Task: estimate the r2SCAN shifted to the HSE06 gap result for PdCrO4 [Cmmm].
Answer: refractive index n_a at 589 nm 3.49, refractive index n_b at 589 nm 4.24 and n (E ∥ c, λ = 589 nm) 3.75

Q: What does r2SCAN + spin-orbit coupling give for monoclinic BaSnS2 [Pm]?
A: The r2SCAN E_g w/ SOC is 0.99 eV.
In the lab, BaSnS2 (monoclinic, P21/c) shows a band gap of 2.4 eV.